DFT results

Crystal  Space group  Case  experimental value  Method  Calculated band gap E_g [eV]
In2ZrF6  C2/m  (010) surface, 11.6 Å film  -  HSE06  3.91
TaPd6Cu5  Cmmm  -  -  r²SCAN  0.00
(001) Ca3Ir2Zn3 surface  Cmcm  22.2 Å film  -  MGGAC  0.00
AgCu4  P4/nmm  -  -  HSE06  0.00
Zr3Ta2C5  -  thin (100)-oriented layer, about 14 Å thick ({211} on the underlying cubic axes)  -  HSE06  0.00
(11-20) wurtzite aluminum phosphide surface  P63mc  11.6 Å film  bulk AlP (F-43m): band gap 2.45 eV (300 K)  revTPSS  1.91
SrPbCuO2F2  Cmcm  -  -  HSE06  0.00
Na4OI2  I4/mmm  (100) surface, 9.3 Å film  -  HISS  3.92
(010) Ca2PtAu surface  Amm2  7.8 Å film  -  MS-PBEl  0.00
LaPd4Pt2Sb  P-4m2  -  -  MS1  0.00
Zr3Ti3Ge2Si  P-62m  -  -  PBEsol  0.00
(001) Au2Cu surface  I4/mmm  5.7 Å film  -  HSEsol+SOC  0.00
(100) ZrTiSi surface  P4/nmm  7.5 Å film  -  r²SCAN  0.00
Sr2As3P3  Cm  -  -  WC  0.00
CuInSn2  P4/mmm  (110) surface, 11.3 Å film  -  AM05  0.00
AcOBr (actinium oxybromide)  P4/nmm  (100) slab, 6.4 Å film  -  HSE06  4.31
(101) ZrCr2Al4 surface  I4/mmm  7.9 Å film  -  HSE06  0.00
Ta4Mo  -  thin (001)-oriented layer, about 8 Å thick ({100} on the underlying cubic axes)  -  HSE06  0.00
(010) Cu2I3 surface  Cc  18.4 Å film  -  PBEsol  0.00
(11-20) Cd2Hg2SSe3 surface  P3m1  4.3 Å film  -  HSE06  2.64
TiVO4  P212121  -  -  BEEF-vdW  0.00
LaCoAl  P21/c  -  -  HSE12  0.00
Ti4SiBi2  I4/mcm  -  -  HSE06  0.00
Ir4Co5  -  (110) film, about 11 Å thick ({100} on the underlying cubic axes), with Ru for the outermost Co  -  PBEsol  0.00
(11-20) InAl3As3Sb surface  R3m  6.3 Å film  -  HSE06  0.85
LiCl  F-43m  (110) surface, 3.8 Å film  bulk LiCl (rock salt, Fm-3m): band gap 9.4 eV (mostly low-temperature values)  HSE06  7.28
CsRbMgCdSb2  Pmm2  -  -  DSH  1.06
(001) Ni2Cu surface  C2/c  4.0 Å film  -  r²SCAN  0.00
V2CuAu3  Pm  -  -  r²SCAN  0.00
WPd3  Fmmm  -  -  HSE03  0.00
(110) Ba2SrZn surface  P4mm  5.7 Å film  -  PBEsol  0.00
La3RhAl3Sn2  P-62m  (10-10) surface, 6.4 Å film  -  r²SCAN  0.00